## K4SrCd3Bi4 [#121]
DFT-r2SCAN results
mean electron effective mass: 0.06 electron masses

## TaNiGe [#62], (010) face, 7.5 Å film
SG4 results
density of states within about 0.2 eV of the Fermi level: 0.803 states/eV per atom

## MgHf2Ir3 [P4/mmm]
MACE-MPA-0 (machine-learned potential) results
remark: doubtful: it relaxed to a cell whose proportions differ from the given one's by over 8%
volume: 16.9 Å³ per atom

## YAg2Si2 [#139], Ca replacing Y, 1 in 5
DFT-PBEsol results
density of states within about 0.4 eV of the Fermi level: 0.239 states/eV per atom

## BaMg2P2 [#139], Si replacing P, 1 in 18
DFT-PBEsol results
remark: doubtful
substitution energy: 2.26 eV

## Sc3Pt2Cu3 [P-62m]
PET-OMat-S (machine-learned potential) results
volume: 17.4 Å³ per atom

## BaRhBiO6 [#149], neutral interstitial Bi, 27-atom cell, from the pure elements
vdW-DF2 results
remark: doubtful: it includes the strain energy of another functional's geometry
formation energy: 0.05 eV

## Ag2SO3 [P21/c], Sb substituting for S, 1 in 8
WC results
net spin moment of the cell: 0.914 μB
largest spin moment on one atom: 0.148 μB

## Ni8In2Bi [#123], Co replacing Ni (site 2 of 3), 1 in 32
DFT-PBEsol results
density of states within about 0.4 eV of the Fermi level: 0.995 states/eV per atom
spin polarisation near the Fermi level: -13.08 %
net spin moment of the cell: 3.112 μB

## CaZrIr4Si4 [#123], Pt replacing Ir, 1 in 12
DFT-HSE06 results
density of states within about 0.4 eV of the Fermi level: 0.213 states/eV per atom

## SbTaO4 [#52], Mo replacing Ta, 1 in 8
DFT-r2SCAN results
lattice constant a: 5.536 Å
lattice constant b: 11.88 Å
lattice constant c: 4.944 Å
mean distance from the doped site to its 6 nearest neighbours: 1.979 Å
change in volume per atom: -0.982 %

## Nb2Cu, (001) slab, about 9 Å thick, with Cr for the outermost Nb
DFT-HSE06 results
density of states within about 0.2 eV of the Fermi level: 0.469 states/eV per atom
spin polarisation near the Fermi level: 20.36 %
largest spin moment on one atom: 3.368 μB